First-principles data

## H-loss step CH2CCC* → CHCCC* + H* on the ScSi(010) slab (Sc/Si-terminated, bulk cell edges c < a < b)
harmonic transition-state theory on RPBE//rev-vdW-DF2 results
200 °C forward rate constant, log10(k/s⁻¹): 2.4
300 °C forward rate constant, log10(k/s⁻¹): 4.3
400 °C forward rate constant, log10(k/s⁻¹): 5.6
log10(k_rev/s⁻¹) at 300 °C, per site at unit coverages: 6.0

## Ge–Si bond cleavage in Ge(SiH3)(OH)2-SiH3 (a cluster model of SiGe) by OH⁻ in aqueous solution, no further explicit waters, etchant at 1 mol/L, associative path
ωB97M-V/SMD//B3LYP-D4 results
remark: this method missed its lab check; with so few waters the separated reactants lie too high, so the etchant seems too reactive
ΔG of the product complex vs. separated reactants (25 °C): -50.7 kJ mol⁻¹

## cubic Sc2O3, defect pair of the H interstitial and a F atom occupying an O lattice site, charge 0, C1 symmetry
DFT-r2SCAN results
length of the shortest H–Sc bond at the defect center in a supercell of 80 lattice sites with single-k-point sampling: 1.960 Å
average F–Sc bond length (2 bonds of the defect F, 80-site supercell, single k-point): 2.188 Å
net spin magnetic moment: 0 Bohr magnetons

## MoP [P-6m2, no. 187], Mg interstitial
PBEsol on r2SCAN geometries results
remark: not checked against measurements
E_sol(Mg) vs. bulk Mg: 6.02 eV